Computed values

[TASK] AgCuMgSiS4 (I-4, No. 82): average electron effective mass = 0.32 m₀
[r2SCAN] Li4Ta3NbO12 (Im-3m, No. 229) (remark: doubtful): average electron effective mass = 0.43 m₀
[r2SCAN] Cs3AgH4 (Imm2) (remark: doubtful): average electron effective mass = 0.75 m₀
[PBEsol] Ti2SiGeO8 (Pmma, No. 51): average electron effective mass = 0.72 m₀
[HSE06] Na4TeO5 (I4, No. 79): average electron effective mass = 0.48 m₀
[LDA] N3Cl (Cmc2_1, No. 36), at 4 GPa: average electron effective mass = 0.88 m₀
[GAM] N2O (Pnma), at 2 GPa: average electron effective mass = 1.74 m₀
[r2SCAN+D4] Bi2SbGaS6 (R3m, No. 160) (remark: doubtful): average electron effective mass = 0.33 m₀
[rVV10] C10H8N2S (P-1, No. 2), at 4.5 GPa: average electron effective mass = 2.43 m₀
[optPBE-vdW] As2S2Te (R3m): average electron effective mass = 0.18 m₀
[r2SCAN] K3NaNb4O12 (Im-3m, No. 229), -2.4% biaxial strain in the (111) plane (remark: doubtful: the result may have an error that comes from the set-up or the analysis): average electron effective mass = 0.41 m₀
[AM05] SrMg2P2O8 (P-3, No. 147): average electron effective mass = 0.48 m₀